formula, symmetry, theory, width of hyperbolic range [eV], mean interband ε2 from 800 to 2500 nm
orthorhombic Al1 Ga4 Mg3, #51, r2SCAN, 0.00, 79
orthorhombic ordered In1.5Ga4.5Sn, #71, r2SCAN, 0.00, 118
MgBi2, C2/m, r2SCAN+rVV10, 0.00, 37
tetragonal Ag1 Al1 Ca6, #139, r2SCAN, 0.00, 27
monoclinic Mo6 Ti1 V2, #12, r2SCAN, 0.00, 60
monoclinic Ir2 Mg3 Sr4, #12, r2SCAN, 0.00, 30
hexagonal In9 Ni2 Sr1, #191, r2SCAN, 0.00, 62
BaNi2Cu, R-3m, r2SCAN, 0.19, 18